Calculated properties

crystal & space group & case & functional & result \\
\hline
Y2Ir3Ga & R-3m & - & HSEsol & density of electronic states g(E) within roughly 0.4 eV on either side of the Fermi level 0.460 states/eV per atom \\
trigonal MgAu$_2$ZnAl & P3m1, no. 156 & - & WC & density of electronic states g(E) within roughly 0.4 eV on either side of the Fermi level 0.245 states/eV per atom \\
Nb8V & C2/m & - & DFT (PBEsol) & density of electronic states g(E) within roughly 0.4 eV on either side of the Fermi level 1.393 states/eV per atom \\
trigonal TaSnS$_3$Se & P3m1, no. 156 & - & r2SCAN+D3(BJ) & density of electronic states g(E) within roughly 0.4 eV on either side of the Fermi level 0.284 states/eV per atom \\
Hf2Ti2Al3 & Cmmm & neutral Hf vacancy, 28-atom cell & DFT (PBEsol) & density of electronic states g(E) within roughly 0.4 eV on either side of the Fermi level 0.734 states/eV per atom \\
cubic Co$_2$FeAl & Fm$\bar{3}$m, no. 225 & As substituting for Al, 1 of 8 replaced & DFT (LDA) & density of electronic states g(E) within roughly 0.4 eV on either side of the Fermi level 0.816 states/eV per atom; DOS spin polarization near E$_F$ -45.92 %; total spin moment m$_s$ of the cell 39.68 Bohr magnetons; maximum spin magnetic moment on a single atom 2.610 Bohr magnetons \\
monoclinic Ga$_4$N$_2$PAs & Cm, no. 8 & neutral native As interstitial, 32-atom host supercell & DFT (r2SCAN) & density of electronic states g(E) within roughly 0.4 eV on either side of the Fermi level 0.155 states/eV per atom \\
tetragonal BaCuSi & P4/nmm, no. 129 & neutral Si vacancy, 24-atom host supercell & DFT (r2SCAN) & density of electronic states g(E) within roughly 0.4 eV on either side of the Fermi level 0.523 states/eV per atom \\
tetragonal La$_4$Sb$_3$Bi & I4/mmm, no. 139 & - & vdW-DF3-opt1 & density of electronic states g(E) within roughly 0.4 eV on either side of the Fermi level 0.193 states/eV per atom \\
tetragonal Ca$_2$CuN$_2$ & I4/mmm, no. 139 & Ag substituting for Cu, 1 of 9 replaced & DFT (r2SCAN) & density of electronic states g(E) within roughly 0.4 eV on either side of the Fermi level 0.595 states/eV per atom \\
orthorhombic Ta$_2$NbVN$_4$ & Pmm2, no. 25 & - & hybrid DFT (HSE06) & density of electronic states g(E) within roughly 0.4 eV on either side of the Fermi level 0.043 states/eV per atom \\
Zr2Pd9Al & P4/mmm & neutral Al-on-Zr antisite, 24-atom cell & BEEF-vdW & density of electronic states g(E) within roughly 0.4 eV on either side of the Fermi level 0.443 states/eV per atom \\